Simulation summary

4H-SiC (P63mc), interstitial N, 4H polytype, charge +2, spin 1/2, about Cs symmetry, nucleus: C with 4 Si at 1.84 to 1.90 Å, 2.73 Å from the atom with the most spin, mean of 2 alike; HSE06; principal ¹³C hyperfine value (smallest in size) 4.99 MHz; principal ¹³C hyperfine value (middle in size) 5.15 MHz; principal ¹³C hyperfine value (largest in size) 13.9 MHz; core-polarization part of the isotropic ¹³C hyperfine coupling -2.72 MHz
C (Fd-3m), As on C's site, charge 0, spin 1/2, about C3v symmetry, nucleus: C with 4 C at 1.54 to 1.56 Å, 2.93 Å from the atom with the most spin, mean of 3 alike; HSE06 (remark: the cell is far too small for this state); principal ¹³C hyperfine value (smallest in size) 26.9 MHz; principal ¹³C hyperfine value (middle in size) 27.2 MHz; principal ¹³C hyperfine value (largest in size) 27.6 MHz; core-polarization part of the isotropic ¹³C hyperfine coupling 0.92 MHz